Computed values

formula & space group & system & method & remark & cleavage energy [J/m2] \\
\hline
PtPBr & P3m1 & free-standing 2D crystal, 1 monolayer & optB88-vdW & doubtful: it includes the strain energy of another functional's geometry & 0.32 \\
HfTe2 & P6_3mc & free-standing 2D crystal, 1 monolayer & PBE+D3(BJ) & - & 0.46 \\